Simulation summary

Ba3Al2S6 [C2/c], hole-type charge carriers | r2SCAN+SOC | absolute Seebeck coefficient S(T = 300 K) at doping level N = 1e+18 cm⁻³ 570 μV K⁻¹ | absolute Seebeck coefficient S(T = 300 K) at doping level N = 1e+19 cm⁻³ 373 μV K⁻¹ | absolute Seebeck coefficient S(T = 300 K) at doping level N = 1e+20 cm⁻³ 190 μV K⁻¹ | absolute Seebeck coefficient S(T = 300 K) at doping level N = 1e+21 cm⁻³ 60 μV K⁻¹
Zn4TeSe2S [I-42m], n-type conduction | r2SCAN+SOC | absolute Seebeck coefficient S(T = 300 K) at doping level N = 1e+18 cm⁻³ -243 μV K⁻¹ | absolute Seebeck coefficient S(T = 300 K) at doping level N = 1e+19 cm⁻³ -87 μV K⁻¹ | absolute Seebeck coefficient S(T = 300 K) at doping level N = 1e+20 cm⁻³ -24 μV K⁻¹
Ca4PtO6 [R-3c], electrons | r2SCAN+SOC | absolute Seebeck coefficient S(T = 300 K) at doping level N = 1e+18 cm⁻³ -715 μV K⁻¹ | absolute Seebeck coefficient S(T = 300 K) at doping level N = 1e+19 cm⁻³ -517 μV K⁻¹ | absolute Seebeck coefficient S(T = 300 K) at doping level N = 1e+20 cm⁻³ -325 μV K⁻¹ | absolute Seebeck coefficient S(T = 300 K) at doping level N = 1e+21 cm⁻³ -153 μV K⁻¹
AgCuGa2O4 [P-6m2], electrons | HSE06+SOC | absolute Seebeck coefficient S(T = 300 K) at doping level N = 1e+18 cm⁻³ -399 μV K⁻¹ | absolute Seebeck coefficient S(T = 300 K) at doping level N = 1e+19 cm⁻³ -209 μV K⁻¹ | absolute Seebeck coefficient S(T = 300 K) at doping level N = 1e+20 cm⁻³ -67 μV K⁻¹